Experiment gives TiN (Fm-3m) a work function of 3.75 eV.
Task: estimate the r2SCAN+rVV10 on rescaled PBEsol geometries result for TiN(221) (#225) (unreconstructed step, vicinal (111) with Ti-terminated terraces, lowest-energy edge in PBEsol at midway chemical potentials, least-coordinated atom Ti (3 neighbours), 0.67 extra N atoms per period compared with bulk and terraces) (remark: not checked against measurements; run without spin, though a magnetic state lies lower).
Answer: workfunction 4.26 eV

Experiment gives W (Im-3m) a work function of 4.6 eV (polycrystal, approximate value).
Task: estimate the RPBE on rescaled PBEsol geometries result for the (322) surface of W (Im-3m) (unreconstructed, vicinal to (211)) (remark: not checked against measurements).
Answer: workfunction 4.04 eV